Crystal  Symmetry  Functional  Result
Li2BaSiSe4  I-42m, tetragonal  HSEsol  formation energy per atom -1.40 eV atom⁻¹
KIrPtSb2  P4/nmm, tetragonal  r2SCAN  calculated density 8.68 g/cm³; energy of cohesion 4.14 eV atom⁻¹; DOS at the Fermi level 0.54 per eV per atom
BaGa(BO3)F2  P63/m  r2SCAN  calculated density 5.08 g/cm³; decomposition energy (negative if stable) -23 meV per atom; energy of cohesion 5.72 eV atom⁻¹
Na3YI6  R-3  PBE  volume 40.9 Å3/atom